Computed values

crystal & case & method & remark & result \\
\hline
cyclo[CCH2CH2CH(O)CHCH2CH2CH]* → cyclo[CCH(O)CH2CH2CCHCH2CH2]* + H* on Rh(211) & - & r2SCAN+rVV10//rev-vdW-DF2 & not checked against measurements; the slab's lower magnetic state isn't used & reaction energy with each species adsorbed separately -0.56 eV \\
CH2NC_ad → CHNC_ad + H_ad on δ-Ni2Si (100) (Ni-terminated, axes b < a < c) & - & rev-vdW-DF2 & not checked against measurements & reaction energy with each species adsorbed separately 0.46 eV \\
NH2N* dissociation to NH2* + N* at the (110) surface of molybdenum & - & optB88-vdW//rev-vdW-DF2 & not checked against measurements & reaction energy with each species adsorbed separately -1.92 eV \\
HCl* + O* → OH* + Cl* on Al3Ti (110), Al-terminated surface & - & rev-vdW-DF2 & not checked against measurements & reaction energy with each species adsorbed separately -0.60 eV \\
amorphous HfO2 with 6.7 OH per nm² & reaction O-H* + HfCp2Me2 → O-Hf(C5H5)2Me* + CH4 (HfCp2Me2 = bis(cyclopentadienyl)dimethylhafnium) at a full inhibitor layer of butanethiol (bound by BuSH + OH* → C4H9S* + H2O; 3.3 per nm²), 1.19 nm² cell & ωB97M-V//r2SCAN+rVV10 & not checked against measurements; a surface atom is drawn up, over an unknown barrier; one patch of a glass that a learned potential made; the separated products may be too high & ΔE_rxn (separated reactants → separated products) -0.58 eV \\
bare Ru(0001) & reaction AlCl3 → AlCl2* + Cl* at a full inhibitor layer of (dimethylamino)trimethylsilane (bound by SiMe3(NMe2) → SiC5H14N* + ½ H2; 1.9 per nm²), 1.57 nm² cell & r2SCAN+rVV10 & not checked against measurements; the inhibitors move aside, over an unknown barrier & energy change of reaction from isolated reactants to adsorbed products -2.21 eV \\
cyclo[CH2CH2CHCHCH]* → CpH* + H* on Ir(211) & - & optB88-vdW//rev-vdW-DF2 & not checked against measurements & reaction energy with each species adsorbed separately -0.70 eV \\
Si(100) (2×1) reconstructed surface with every dimer atom capped by one Cl & reaction MoO2Cl2 → MoOCl* + O* + Cl* (in which further bonds part too, opening one of the surface's Si-Si bonds, with one of its O inserted into a bond of the surface), simulation cell cross-section 1.18 nm² & rev-vdW-DF2//r2SCAN+rVV10 & not checked against measurements; other bonds change too & energy change of reaction from isolated reactants to adsorbed products 1.14 eV \\
the reaction CHCHCCHO* → CHCHCCH* + O* on Cu(111) & - & RPBE//rev-vdW-DF2 & not checked against measurements & reaction energy with each species adsorbed separately 1.10 eV \\
a-SiO2 with a surface OH coverage of 4.1 per nm² & reaction [C4H12NSi]* + Ru(dmbd)(CO)3 → [C4H12NSi]Ru(dmbd)(CO)2* + CO (Ru(dmbd)(CO)3 = tricarbonyl(2,3-dimethylbutadiene)ruthenium) at a full inhibitor layer of bis(dimethylamino)dimethylsilane (bound by SiMe2(NMe2)2 + H* → SiC4H12N* + C2H7N; 2.1 per nm²), less one molecule per cell,, simulation cell cross-section 1.45 nm² & HSE06-D3(BJ)//r2SCAN+rVV10 & not checked against measurements; one patch of a glass that a learned potential made; the reference layer relaxed to a lower form; the slab has a lower form & energy change of reaction from isolated reactants to adsorbed products 0.75 eV; ΔE_rxn (separated reactants → separated products) 0.95 eV \\
RhH(PF3)2* dissociation to Rh(PF3)2* + H* on Si-terminated RhSi(011), a MnP-type structure indexed with b < a < c & - & RPBE//rev-vdW-DF2 & this method puts whole depositions too far uphill & reaction energy with each species adsorbed separately 0.12 eV \\
elementary step C2H5* + * → CH3CH* + H* on tetragonal MoSi2(112) with Si termination & - & r2SCAN+rVV10//rev-vdW-DF2 & not checked against measurements & reaction energy with each species adsorbed separately 0.39 eV \\
otherwise H-covered Si(110) & reaction SiCl3* + H* → SiCl2* + HCl(g) (elimination from an adsorbed fragment; the group's Cl leaves with the other site's H, and its Si atom bonds to that site) at two bonded surface atoms (Ge-SiCl3 and Ge-H), 1.25 nm² cell & r2SCAN+rVV10 & not checked against measurements & energy of reaction including desorption of the gaseous product 2.36 eV; reaction energy (to the adsorbed products, before desorption) 2.17 eV; energy required to desorb the gaseous product 0.19 eV \\
decomposition of adsorbed cyclo[CH(SiH2)CHCHCHCH] to adsorbed cyclo[CH(SiH)CHCHCHCH] and adsorbed H on Si-terminated PtSi(011) (cell axes b < a < c) & - & RPBE//rev-vdW-DF2 & not checked against measurements & reaction energy with each species adsorbed separately -0.31 eV \\
Ni(C2H5)Cl* → Ni(C2H4)Cl* + H* on Al/Ni-terminated NiAl(110) & - & rev-vdW-DF2 & this method puts whole depositions too far uphill & reaction energy with each species adsorbed separately -0.17 eV \\
AlH(CH3)2 + TaF5 → AlH(CH3)2F + TaF4 reaction with all species adsorbed on Al-terminated Al3Ta(110) & - & r2SCAN+rVV10//rev-vdW-DF2 & this method puts whole depositions too far uphill & reaction energy with each species adsorbed separately -0.14 eV \\